DFT results

1. Hf5Ta2C7 (#12): BEEF-vdW density of electronic states g(E) within roughly 0.4 eV on either side of the Fermi level 0.223 states/eV per atom
2. Sc3Pd2Ge4 (#12), Al_Ge center (9-fold site), substituted fraction x = 1/12: r²SCAN-L density of electronic states g(E) within roughly 0.4 eV on either side of the Fermi level 0.449 states/eV per atom
3. Nb (Im-3m), As substituting for Nb, 12.5% As: MS2 density of electronic states g(E) within roughly 0.4 eV on either side of the Fermi level 0.665 states/eV per atom
4. Co3Ni3Si4 (Pmm2): r2SCAN density of electronic states g(E) within roughly 0.4 eV on either side of the Fermi level 0.543 states/eV per atom, degree of spin polarisation around E_F -22.20 %, largest on-site spin moment 1.318 μ_B
5. La2Zn4SnGe3 (#115), V_La⁰ center, supercell size: 30 atoms: PBEsol density of electronic states g(E) within roughly 0.4 eV on either side of the Fermi level 0.274 states/eV per atom
6. Ca2MgAl3 (#166): r²SCAN+D3(BJ)-ATM density of electronic states g(E) within roughly 0.4 eV on either side of the Fermi level 0.491 states/eV per atom
7. Mg3Cu8In (#8): HISS density of electronic states g(E) within roughly 0.4 eV on either side of the Fermi level 0.317 states/eV per atom
8. Ti3CAsN (P-3m1), neutral Ti vacancy (next to 3 C), 48-atom cell: HSE06 density of electronic states g(E) within roughly 0.4 eV on either side of the Fermi level 0.272 states/eV per atom